formula  space group  theory  remark  result
Pt6Pd2Rh  Immm  r²SCAN  -  average distance from Pd to its 12 nearest neighbors 2.774 Å
Pt5PdCo4Fe2  Cm  PBEsol  -  average distance from Pd to its 12 nearest neighbors 2.702 Å; average distance from Pt to its 12 nearest neighbors 2.687 Å
Pd8PtFeMn2  Cm  r²SCAN  -  average distance from Pd to its 12 nearest neighbors 2.749 Å
Al2Cu2Pt3Pd  Fmm2  r²SCAN  -  average distance from Pd to its 12 nearest neighbors 2.701 Å
Sn2Cu3Pd2Co  Pmmm  PBEsol  -  average distance from Pd to its 12 nearest neighbors 2.715 Å
Ag3Pd2Sn  C2  r²SCAN  -  average distance from Pd to its 12 nearest neighbors 2.892 Å; average distance from Ag to its 12 nearest neighbors 2.894 Å
Pd4PtTe  C2/m  PBEsol  -  average distance from Pd to its 12 nearest neighbors 2.807 Å; average distance from Pt to its 12 nearest neighbors 2.803 Å
Fe2Co5Pd5  C2/m  PBEsol  -  average distance from Pd to its 12 nearest neighbors 2.619 Å
Zn2Pd3AgMg2  Fmmm  PBEsol  -  average distance from Pd to its 12 nearest neighbors 2.771 Å
Pd5AuCu4  Amm2  r²SCAN  -  average distance from Pd to its 12 nearest neighbors 2.716 Å
Zn2PdAg3Mg2  Fmmm  PBEsol  -  average distance from Pd to its 12 nearest neighbors 2.831 Å
Pt2Pd4Fe2V  C2/m  r²SCAN  doubtful  average distance from Pd to its 12 nearest neighbors 2.751 Å; average distance from Pt to its 12 nearest neighbors 2.754 Å
PtPd7W2Mo2  Pmm2  r²SCAN  -  average distance from Pd to its 12 nearest neighbors 2.764 Å
Al4Pt9Pd3  Amm2  PBEsol  -  average distance from Pd to its 12 nearest neighbors 2.738 Å
Ni6PtPd5Fe2Mn2  Fmmm  PBEsol  -  average distance from Pd to its 12 nearest neighbors 2.618 Å
Au2Pd2W  Cm  r²SCAN  -  average distance from Pd to its 12 nearest neighbors 2.821 Å; average distance from Au to its 12 nearest neighbors 2.830 Å